r2SCAN+rVV10 run on a free-standing (111) film of 5 cation layers cut from rhombohedral (R3) HfO2, indexed on a 5.1 × 5.1 × 5.1 Å cell, with 1 × (OH⁻ added on the positive face and H⁺ added on the negative face) per 44 Å² cell, faces named by its polarization as cut (remark: not checked against measurements; the film left that phase as it relaxed, and what it became depends on the search; rough, as the bare film leaves this phase) finished: H2O adsorption energy per pair of charges placed on the faces, relative to the clean slab (negative if exothermic) = -2.546 eV